SnSi4C3Ge2 (space group Imm2), sheet, 2 layers
functional: optB88-vdW
remark: doubtful
E_vac − EF: 4.97 eV

Ba5Mg4In4 (space group C2/m), (101) surface, 14.1 Å film
functional: AM05
E_vac − EF: 1.33 eV

TaW₅Mo₆(0 0 1) slab (space group No. 71), 20.1 Å thick film
functional: PBEsol
E_vac − EF: 4.72 eV

MoMnGaC (space group P-3m1), (11-20) surface, 4.4 Å film
functional: PBEsol
E_vac − EF: 4.21 eV